Calculated properties

CF2 adsorbed on GaN(0001), with H on three in four of the top Ga atoms, coverage 0.95 per nm², reacted: CHF2 (with H from the surface, on Ga) by ωB97M-V//r2SCAN+rVV10 (remark: not checked against measurements; the slab has an unscreened polarization field; other products may be lower) => reactive chemisorption energy, gas-phase reference (negative = exothermic) -2.68 eV
gas-phase ion-pair formation e⁻ + Sn(Me-amd)2 → Sn(Me-amd)⁺ + Me-amd⁻ + e⁻, Me-amd: N,N'-dimethylacetamidinato by B2GP-PLYP-D3(BJ)//ωB97X-D3(BJ) (remark: not checked against measurements) => thermochemical threshold at 0 K 7.09 eV
fluorinated monoclinic ZrO₂(-111) surface at a F coverage of 18.0 nm⁻², reaction Zr* + 4 F* + Hdmae(g) → Zr vacancy + ZrF3(dmae)(g) + HF(g) (dmae = 2-dimethylaminoethoxide) at a top Zr atom (originally bonded to 6 F; already out on the surface, 6.4 Å from its lattice site), after surface restructuring, in a cell of 1.33 nm² by RPBE//r2SCAN+rVV10 (remark: r2SCAN+rVV10 missed its lab check on which materials etch; the surface has many rebuilt forms, and lower ones may exist; the surface is metastable, as it has a lower form) => ΔE_rxn per atom removed (overall reaction) 1.08 eV
β-Si₃N₄, silicon-site rhodium (Rh(Si)), charge -2, spin 3/2, about Cs symmetry, nucleus: N with 3 Si at 1.70 to 1.75 Å, 4.53 Å from the atom with the most spin, mean of 2 alike by HSE => ¹⁴N principal hyperfine coupling constant (smallest in magnitude) 1.19 MHz, principal component of A(¹⁴N) with the second-largest magnitude 1.19 MHz, principal ¹⁴N hyperfine coupling constant of largest magnitude 1.60 MHz, core contribution to A_iso(¹⁴N) -0.06 MHz